4H-silicon carbide, P(Si)-F(C) complex, 4H polytype, charge +1, spin 1/2, on the hexagonal site of Si and the quasi-cubic site of C, about C1 symmetry, nucleus: C with 1 P at 1.87 Å and 3 Si at 1.88 to 1.91 Å, 4.88 Å from the atom with the most spin | PBEsol on HSE06 geometries | carbon-13 contact hyperfine coupling 34.8 MHz | b(¹³C) (where A∥ = a + 2b) 2.46 MHz | atomic spin population (Voronoi partitioning) 0.032 electrons